Task: estimate the r2SCAN result for F on O's site next to Zr on La's site in hexagonal La2O3 [P-3m1] (charge 0, on the O site with 6 La at 2.73 Å) (remark: such values missed their lab check).
Answer: initial-state ΔBE(O 1s) vs. defect-free crystal (single atom at r = 2.0 Å from defect center) 0.33 eV, initial-state ΔBE(O 1s) vs. defect-free crystal (single atom at r = 2.1 Å from defect center) 0.10 eV, initial-state ΔBE(O 1s) vs. defect-free crystal (single atom at r = 2.5 Å from defect center) 0.40 eV, initial-state ΔBE(O 1s) vs. defect-free crystal (single atom at r = 3.3 Å from defect center) 0.01 eV, initial-state ΔBE(O 1s) vs. defect-free crystal (single atom at r = 3.4 Å from defect center) 0.13 eV and initial-state ΔBE(O 1s) vs. defect-free crystal (single atom at r = 3.5 Å from defect center) -0.14 eV

Task: estimate the optB88-vdW//rev-vdW-DF2 result for H transfer from adsorbed CH3CH2I to the surface, leaving adsorbed CH2CH2I, on Ru(0001) already bearing 1.9 MeCp ligands per square nanometer (periodic surface cell of 1.59 square nanometres) (remark: the same calculation in rev-vdW-DF2 missed its lab check on clean surfaces' barriers; the saddle is mainly another motion than the bond's breaking; the clean surface's cell may differ in width; the clean surface's value is doubtful; further bonds break past the saddle; the top lies below the separated reactants or products).
Answer: transition-state energy relative to that on the clean surface, both referenced to the gas phase 0.12 eV

Q: What does HSE06 give for Hf on Al's site next to a vacancy of N in wurtzite AlN [P63mc] (charge +1, spin 1/2, about Cs symmetry, nucleus: Al with 4 N at 1.87 to 1.90 Å, 5.34 Å from the atom with the most spin, mean of 2 alike)?
A: The quadrupole coupling constant CQ(²⁷Al) is 1.83 MHz, the quadrupole asymmetry parameter is 0.59, the Voronoi spin population of the atom is 0.006 electrons, the s-orbital spin population in the atom's PAW sphere is 0.001 electrons, the atomic p spin population ρp (PAW sphere) is 0.003 electrons and the d-projected spin magnetization within the atom's PAW sphere is 0.002 electrons.

Q: What does harmonic transition-state theory on rev-vdW-DF2 give for Ti(CH3CH(CH3)O)4* → Ti(CH3CH(CH3)O)3* + CH3CH(CH3)O* on Si-terminated C54-TiSi2(111) with 13.2 H nm⁻² preadsorbed (periodic surface cell of 1.82 square nanometres) (remark: this method missed its lab check on clean surfaces' barriers; the layer has a lower arrangement that the search missed; the saddle has no imaginary mode on a rigid slab; the surface itself rearranges; the search may have missed a lower arrangement of the layer; may include a further rebuilding of the surface; any barrier to entering the layer is left out; may be too fast, as any rise to the separated fragments isn't counted)?
A: The common logarithm of the reaction probability per surface collision from the gas phase at 300 °C, layer blocking not included is -4.7.

Q: What does ωB97M-V//ωB97X-D3(BJ) give for gaseous TeMe(NiPr2) (name: (diisopropylamido)(methyl)tellurium) (remark: not checked against measurements)?
A: The vertical IP is 7.57 eV, the EA (adiabatic, anion made up of loosely associated fragments) is 0.39 eV and the VDE (fragmented anion, loosely held together) is 1.97 eV.

Q: What does r2SCAN give for diffusion of the interstitial N along the coincidence interface of Si-terminated NiSi2(111) with Si-terminated 3C-SiC(111) (near-coincidence 9:13 cell, rotated through 13.9°, SiC layer under 2.9% and 2.9% in-plane strain) (remark: this method missed its lab check; an idealized interface)?
A: The defect segregation energy with respect to bulk NiSi2 (negative = bound) is -1.96 eV.

Q: What does harmonic transition-state theory on rev-vdW-DF2 give for AlH2(acac)* → AlH2* + acac* on Co(0001) (acac: acetylacetonate) (remark: this method missed its lab check on barriers; the path may rise further; only an estimate, as no saddle converged; a reactant or product has no intact minimum)?
A: The base-10 logarithm of the forward reaction rate constant in s⁻¹ at 200 °C is 5.8, the base-10 logarithm of the forward reaction rate constant in s⁻¹ at 300 °C is 6.8, the base-10 logarithm of the forward reaction rate constant in s⁻¹ at 400 °C is 7.6 and the log10 of the reactive sticking probability at 300 °C is 0.0.

Q: What does PBEsol with a finer k-mesh on r2SCAN+rVV10 geometries give for a wurtzite Al0.67Sc0.33N(0001) thin-film capacitor with its top and bottom W(110) electrodes shorted together (8 cation planes thick, ordered alloy with zigzag chains of the rarer cation, bcc W strained to fit the film, abrupt single-domain model, with 1 N added for each outermost cation at its top interface, at the bottom electrode) (remark: the same calculation in r2SCAN+rVV10 missed its lab check; an electrode reconstructed; includes any change in the interface's bonding)?
A: The change in electron barrier height on polarisation reversal (pointing away from the electrode minus towards it) is -0.25 eV.

Q: What does HSE06 + transition-state theory with a kT/h prefactor give for a regular Si-N bond in the near-interface region between nitrided SiO2 and the polar faces of 4H-SiC (0.3 Å into the amorphous SiO2 from interface 1, the Si face, (0001), of 4H-SiC against nitrided SiO2, total charge 0, reaction: among the atoms of Si-N + HCl, a step that breaks Si-C and Cl-H and forms Si-Cl, Si-C and N-H) (remark: one path at one site in one model; a more direct path may be much lower; more than one step, with one saddle converged; the reactants have a lower arrangement; not checked against measurements)?
A: The log10 of the ZPE-corrected forward rate constant in s⁻¹ at 125 °C is 9.1 and the log10 of the ZPE-corrected forward rate constant in s⁻¹ at 400 °C is 10.9.

Q: What does HISS give for a-ZrO2/a-Al2O3 interface with a nearby oxygen vacancy (5.2 Å deep in the a-Al2O3 layer measured from interface 1, bonded to 3 Al) (remark: one site in one model; a metastable level in HSE06; the same calculation in HSE06 missed its lab check)?
A: The Fermi level above the amorphous ZrO2 VBM at which charge states +1 and 0 have equal formation energy is 2.97 eV.

Q: What does r2SCAN + transition-state theory give for O vacancy in amorphous In–Ga–Zn–O with a cation ratio In:Ga:Zn of 2:1:2 (independent structural model 1 with 161 atoms) (remark: a learned potential made the glass; not checked against measurements; corrected for the glass's own relaxation)?
A: The base-10 logarithm of the defect diffusivity in cm²/s at 100 °C in the +2 charge state is -20.0 and the base-10 logarithm of the defect diffusivity in cm²/s at 200 °C in the +2 charge state is -15.7.

Task: estimate the rev-vdW-DF2 with HSE06 band edges result for Sb on Ga's site in Ga7AlAs8 [F-43m] (an ordered alloy, on the 4a site with 4 As neighbours at a mean 2.46 Å, with the pure elements as reservoirs) (remark: not checked against measurements).
Answer: formation energy for EF in the middle of the band gap 2.32 eV and lowest-formation-energy charge state at midgap 1 e

Q: What does PBEsol on r2SCAN geometries give for Sb diffusion via vacancies in Mo3Si [#223] (substitutional on the Mo site, paired with a Mo vacancy, chemical potentials limited by the elemental phases or spontaneous vacancy formation, competing compounds neglected) (remark: the same calculation in r2SCAN missed its lab check; an upper bound; diffusion in real samples may be far faster)?
A: The Mo-rich activation energy for diffusion via equilibrium vacancies is 3.77 eV and the Si-rich activation energy for diffusion via equilibrium vacancies is 3.27 eV.

Task: estimate the RPBE//rev-vdW-DF2 result for SiH2Cl adsorbed on Si-terminated tetragonal WSi2(112) precovered with 12.1 F per nm² (1.24 nm² cell) (remark: the same calculation in rev-vdW-DF2 missed its lab check on clean surfaces; the surface itself rearranges; the layer rearranges into a higher form than its reference, and a lower one may exist; the layer has a lower arrangement that the search missed; the search may have missed a lower arrangement of the layer; may include a further rebuilding of the surface).
Answer: ΔEf (vs. SiH4(g), HCl(g), H2(g)) -0.18 eV and E_ads − E_ads(clean surface), positive if weaker 1.03 eV

Q: What does HSE06 give for an O_i center in ZrHfO4 [#7] (μ_tot(q = +2) = 0 μB, μ_tot(q = +1) = 1 μB, q = +1 in a metastable atomic configuration) (remark: one charge is never the lowest (negative U); the carrier changes its orbital on the way; the host also self-traps holes; from an extrapolated curve; such barriers missed their lab check, and real ones can be far lower)?
A: The Marcus barrier for hole capture in charge state +1 is 0.22 eV.

Task: estimate the r2SCAN+rVV10 result for the reaction O-AlMeCl* + H2 → O-AlHCl* + CH4 (co-reactant's ligand exchange; following O-H* + AlMe2Cl → O-AlMeCl* + CH4; the grafted Al is bonded to one O and one OH of the surface) on α-cristobalite SiO2(101) with 4.9 single silanols per nm² (1.63 nm² cell) (remark: not checked against measurements).
Answer: E_ads before reaction (negative = bound) -0.07 eV, ΔE_rxn (separated reactants → separated products) -0.14 eV, energy of reaction with all products still adsorbed, relative to the isolated reactants -0.33 eV and energy change on desorption of the product molecule (adsorbed → gas) 0.19 eV

Task: estimate the optB88-vdW//rev-vdW-DF2 result for Ir(CH2CHCH2)(CO)3(a) → Ir(CO)3(a) + CH2CHCH2(a) on hydrogen-precovered iridium (211) at 5.5 H nm⁻² (periodic surface cell of 1.82 square nanometres) (remark: the same calculation in rev-vdW-DF2 missed its lab check on clean surfaces' barriers; the barrier may be far too high, as the path may not begin at the reactant's lowest pose).
Answer: saddle-point energy with respect to the gaseous reactant -2.53 eV and transition-state energy relative to that on the clean surface, both referenced to the gas phase 1.08 eV

Q: What does HSE06 on r2SCAN+rVV10 geometries give for Pca2₁ HfO2 with Mg on 3.12% and W on 3.12% of the cation sites (zero stress, single Hf30MgWO64 SQS, lowest-energy unconstrained switching path found, 32 f.u. reversed)?
A: The computed bandgap (at the transition state) is 3.89 eV.

Q: What does r2SCAN+rVV10 give for a C atom (in C7H11NTi; bonded to 3 H and N; one of 2 alike) of the adsorbed product of the step O-H* + O-Ti(C5H5)(NMe2)2* → (O)2Ti(C5H5)(NMe2)* + HNMe2 (earlier: TiCp(NMe2)3 binds at O-H and loses NMe2 as HNMe2) on hydroxyl-covered anatase TiO2(001) with a terminal OH density of 4.7 × 10¹⁴ cm⁻² (surface coverage 0.78 nm⁻²) (remark: the real surface's full reconstruction is left out; the product may have lower forms)?
A: The shortest C–H bond length is 1.09 Å, the d_max(C–H) is 1.10 Å, the interatomic distance between bonded C and N atoms is 1.45 Å and the z coordinate relative to the highest non-hydrogen atom of the slab without adsorbate is 2.4 Å.

Task: estimate the DD-PBE0 on HSE06 geometries result for Al on Hf's site next to Nb on Hf's site in monoclinic HfO2 [P21/c] (charge +1, spin 1/2, about C1 symmetry, nucleus: Nb with 7 O at 1.94 to 2.27 Å, part of the defect, 4.04 Å from the atom with the most spin) (remark: a lower, rearranged state exists).
Answer: Voronoi spin population of the atom -0.001 electrons

Task: estimate the r2SCAN result for an O atom (bonded to 1 In and 2 Ga; 2.91 Å from the defect) at an O vacancy (charge +2; the missing O was bonded to 3 Ga; nearest metals Ga at 1.9 Å, Ga at 2.2 Å, Ga at 2.6 Å, In at 2.8 Å and Ga at 3.1 Å) in indium gallium oxide (amorphous, 1 In per 2 Ga) (remark: not checked against measurements; a learned potential made the glass; includes a lasting rearrangement of the glass; without the cell's charged background, about 0.2 eV higher per unit of positive charge; with the core hole its sign may differ).
Answer: initial-state O 1s core-level shift (CLS) from the mean O binding energy in the defect-free film 0.25 eV and initial-state ΔBE(O 1s) vs. the same atom without the defect 0.16 eV

Q: What does PBEsol ΔSCF on r2SCAN geometries give for the Al_Ga–Zn_Ga pair in monoclinic Ga2O3 (charge -1, on the Ga site with 6 O at 1.94 to 2.07 Å, atom: Al with 6 O at 1.84 to 2.03 Å, part of the defect) (remark: such values missed their lab check, which had only other elements)?
A: The Al 2p XPS chemical shift vs. Al on the Ga site (q = 0) is -0.52 eV.

Q: What does r2SCAN give for decohesion between adjacent (100) planes in NaCl [#225] (interlayer spacing 2.80 Å at the cut, mixed Na/Cl termination on both faces)?
A: The traction at a rigid opening displacement of 0.39 Å is 3.23 GPa, the traction at a rigid opening displacement of 0.45 Å is 3.17 GPa and the traction at a rigid opening displacement of 0.8 Å is 2.62 GPa.

Q: What does HSE06 on r2SCAN geometries give for the recoil ejection of H from the surface of HF-treated Si(111) (starting termination of one H per top Si, uptake of 0.9 HF per nm²) (H recoil perpendicular to and away from the surface, site 0.69 Å below the outermost atom, 1 H–Si surface bond, cell area 1.15 nm², 0 K) (remark: the same calculation in r2SCAN missed its lab check on differences between elements' cohesive energies)?
A: The frozen-geometry removal energy E_rem of neutral H is 3.45 eV.